[Boltzmann equation in r²SCAN+U] VO (P6₃/mmc), temperature: 300: mean relative phonon linewidth at 300 K (BTE, r2SCAN+U) = 0.69 %, proportion of κ_lat due to intermode phonon tunnelling at 300 K (Boltzmann transport, r²SCAN+U) = 0.19 %
[Boltzmann equation in r²SCAN+U] TiNiK₂O₄ (Pca2₁), temperature: 300: mean relative phonon linewidth at 300 K (BTE, r2SCAN+U) = 9.22 %
[Boltzmann equation in r²SCAN+U] Mg7NiO8 (R-3m), temperature: 300: mean relative phonon linewidth at 300 K (BTE, r2SCAN+U) = 0.81 %
[Boltzmann equation in r²SCAN+U] WBO₄ (I4₁/amd), temperature: 300: mean relative phonon linewidth at 300 K (BTE, r2SCAN+U) = 0.64 %, proportion of κ_lat due to intermode phonon tunnelling at 300 K (Boltzmann transport, r²SCAN+U) = 0.73 %
[Boltzmann equation in r²SCAN+U] CoMg₁₇O₁₈ (P3̄m1), temperature: 300: mean relative phonon linewidth at 300 K (BTE, r2SCAN+U) = 0.78 %
[Boltzmann equation in r²SCAN+U] MgNiO2 (R-3m), temperature: 300: mean relative phonon linewidth at 300 K (BTE, r2SCAN+U) = 1.03 %, proportion of κ_lat due to intermode phonon tunnelling at 300 K (Boltzmann transport, r²SCAN+U) = 2.16 %
[Boltzmann equation in r²SCAN+U] VMg₄O₅ (I4/m), temperature: 300: mean relative phonon linewidth at 300 K (BTE, r2SCAN+U) = 0.67 %, proportion of κ_lat due to intermode phonon tunnelling at 300 K (Boltzmann transport, r²SCAN+U) = 1.65 %
[Boltzmann equation in r²SCAN+U] CuPd3O4 (Pmna), temperature: 300: mean relative phonon linewidth at 300 K (BTE, r2SCAN+U) = 0.43 %, proportion of κ_lat due to intermode phonon tunnelling at 300 K (Boltzmann transport, r²SCAN+U) = 0.60 %
[Boltzmann equation in r²SCAN+U] MnVSiO4 (Imma), temperature: 300: mean relative phonon linewidth at 300 K (BTE, r2SCAN+U) = 1.20 %, proportion of κ_lat due to intermode phonon tunnelling at 300 K (Boltzmann transport, r²SCAN+U) = 3.00 %
[Boltzmann equation in r²SCAN+U] PtNiHgO₄ (P4₁22), temperature: 300, grain: 50: mean relative phonon linewidth at 300 K (BTE, r2SCAN+U) = 1.66 %, proportion of κ_lat due to intermode phonon tunnelling at 300 K (Boltzmann transport, r²SCAN+U) = 10.28 %
[Boltzmann equation in r²SCAN+U] Cu₆PbO₈ (Fm3̄m), temperature: 300, grain: 50: mean relative phonon linewidth at 300 K (BTE, r2SCAN+U) = 1.08 %, proportion of κ_lat due to intermode phonon tunnelling at 300 K (Boltzmann transport, r²SCAN+U) = 1.76 %
[Boltzmann equation in r²SCAN+U] franklinite (Fe₂ZnO₄), temperature: 300: mean relative phonon linewidth at 300 K (BTE, r2SCAN+U) = 1.86 %, proportion of κ_lat due to intermode phonon tunnelling at 300 K (Boltzmann transport, r²SCAN+U) = 2.99 %